{"formula": "amorphous InGaZnO4 with 6.9 OH per nm²", "case": "band of the twist of SiH2 bonded to N and O (mixed with the C-C stretch of CH3 bonded to C; one mode per cell) at the reacting site before the step O-SiH2(NHtBu)* + H2O → O-SiH2(OH)* + tBuNH2 (earlier: SiH2(NHtBu)2 binds at O-H and loses NHtBu as tBuNH2), 1.2 nm² cell", "xc": "r2SCAN+rVV10", "remark": "such values missed their lab check in r2SCAN+rVV10; one small patch, and a learned potential made the glass", "ν̃_harm [cm⁻¹]": 810}
{"formula": "Cl-covered Ge(110)", "case": "reaction PH3(g) + Cl* → PH2* + HCl(g) (exchange with a surface group; the two bonds swap partners) at a surface Ge atom, 1.36 nm² cell", "xc": "RPBE//r2SCAN+rVV10", "remark": "not checked against measurements; includes the strain of a crowded layer", "surface reaction barrier from the adsorbed reactant, E_act [eV]": 2.84, "transition state energy with respect to the isolated reactants [eV]": 2.87, "activation energy of the reverse reaction starting from the adsorbed products [eV]": 2.65, "overall reaction barrier, maximum energy rise from any state to a subsequent state, including product desorption [eV]": 2.87}
{"formula": "h-BN", "case": "point defect H_i, μ_tot(q = 0) = 1 μB, μ_tot(q = -1) = 0 μB", "xc": "HISS", "remark": "one charge is never the lowest (negative U); such values missed their lab check", "spectral width of the emission at T = 0 K (e⁻ capture, initial q = 0) [eV]": 0.76, "PL FWHM (0 K, hole capture, initial charge -1) [eV]": 0.57}
{"formula": "gas-phase formation of Hf(C2H5)(CH3O)3 and Zn(C2H5)(CH3O) from Hf(CH3O)4 and Zn(C2H5)2 via ligand exchange", "xc": "collision-limit rate theory on PBE0-D3(BJ)//ωB97X-D3(BJ)", "remark": "not checked against measurements; no saddle was found, and the real rate may be far lower", "log10 of an upper limit on the rate constant (cm³ molecule⁻¹ s⁻¹) at 100 °C in the high-pressure limit": -22.9, "log10 of an upper limit on the rate constant (cm³ molecule⁻¹ s⁻¹) at 200 °C in the high-pressure limit": -19.7, "log10 of an upper limit on the rate constant (cm³ molecule⁻¹ s⁻¹) at 300 °C in the high-pressure limit": -17.6, "log10 of an upper limit on the rate constant (cm³ molecule⁻¹ s⁻¹) at 400 °C in the high-pressure limit": -16.1}
{"formula": "GaN", "sg": "P6_3mc", "case": "cleavage along a (10-10) plane decorated with Cu interstitials, wurtzite, 1.51 Cu atoms/nm² (1 per 4 primitive surface cells), charge-neutral supercell, cleaved across an interlayer spacing of 1.84 Å, both faces terminated by Ga and N", "xc": "r2SCAN+rVV10 on r2SCAN geometries", "remark": "not checked against measurements", "relaxed ΔW_sep per Cu atom (bulk-to-surface E_seg, negative if embrittling) [eV]": -4.14, "relative change in relaxed W_sep vs. the pure crystal [%]": -24.3, "Griffith work of fracture after relaxation (both fracture surfaces together) [J/m^2]": 3.12}
{"formula": "loss of one I atom from adsorbed SiI4 to the Si/Ti-terminated Ti5Si3(0001) surface, leaving SiI3* and I*", "xc": "optB88-vdW//rev-vdW-DF2", "remark": "not checked against measurements; the program warned about an electronic state", "reaction energy for separately adsorbed reactants and products [eV]": -3.36}
{"formula": "CO2 adsorbed on Ir(100)", "xc": "rev-vdW-DF2", "remark": "this method missed its lab check", "surface binding energy of the adsorbate, E_b (negative if bound) [eV]": -0.30, "reaction energy to form it from the gases H2O, CH4 and H2 [eV]": 1.68}
{"formula": "a-In-Ga-O (cation ratio In:Ga = 1:5)", "case": "Ga atom (bonded to 4 O at 1.81 to 1.88 Å), defect-free quenched configuration #3", "xc": "r2SCAN", "remark": "such values missed their lab check; a learned potential made the glass; the sign means little, as η is near 1", "⁷¹Ga quadrupolar coupling constant C_Q [MHz]": -15.4, "electric field gradient asymmetry parameter": 0.92}
{"formula": "B3 AlP", "case": "point defect Mn_Al", "xc": "r2SCAN", "d_min(Mn–P), q = +1 [Å]": 2.34, "displacement of Mn from the lattice site in charge state +1 [Å]": 0.03, "d_min(Mn–P), q = 0 [Å]": 2.38, "displacement of Mn from the lattice site in charge state 0 [Å]": 0.02, "d_min(Mn–P), q = -1 [Å]": 2.41, "displacement of Mn from the lattice site in charge state -1 [Å]": 0.03}
{"formula": "reactant complex of the gas-phase reaction MoCp2 + cyclo[NHSiH2NHSiH2] → MoH(cyclo[NSiH2NHSiH2])Cp2", "case": "triplet; second reactant: a molecular model of a silazane ring of two Si; surface modeled: silicon nitride", "xc": "ωB97X-D3(BJ)", "d(H–N) for the bond broken by the reaction [Å]": 1.00, "Mayer bond order of the H–N bond broken in the reaction": 0.94, "r(Mo–H) for the bond made in the reaction [Å]": 3.19, "MBO of the Mo–H bond that forms in the reaction": 0.02, "r(Mo–N) for the bond made in the reaction [Å]": 3.79, "MBO of the Mo–N bond that forms in the reaction": 0.00}
{"formula": "a Si vacancy near the interface of nitrided SiO2 on Si(110)", "case": "2.7 Å into the Si from interface 1, at a site bonded to 4 Si", "xc": "r2SCAN", "remark": "one site in one model; shallow levels aren't counted; a nearby site is lower; a lower state of another sort isn't counted; the defect moves or rebonds away from this site; includes a wider rearrangement of the stack; its rebonding leaves an atom further out short of a bond", "energetically favored charge state with E_F at the VBM of silicon [e]": 1, "equilibrium defect charge for the Fermi level at E_C of Si [e]": 0.00}
{"formula": "cubic O3Y2", "case": "(Hf_Y–Zr_Y) defect complex, charge +1, spin 1/2, on the Y site with 6 O at a mean 2.28 Å and the Y site with 6 O at a mean 2.28 Å, about C1 symmetry, nucleus: O with 1 Hf at 2.09 Å, 1 Zr at 2.21 Å and 2 Y at 2.37 to 2.44 Å, 2.21 Å from the atom with the most spin", "xc": "HSE06", "¹⁷O HFC principal value A_ii (lowest in magnitude) [MHz]": -9.01, "oxygen-17 hyperfine interaction tensor eigenvalue with the middle absolute value [MHz]": -9.16, "largest-magnitude principal value of the ¹⁷O hyperfine tensor [MHz]": -21.3, "core correction A_1c to the ¹⁷O Fermi-contact hyperfine coupling [MHz]": 2.24}